Calculated properties

## atomic I adsorbed on Si-terminated TaSi2(10-12) precovered with 11.8 Si per nm², 1.53 nm² cell
rev-vdW-DF2 results
closest I(ads)–Si(surf) contact: 2.48 Å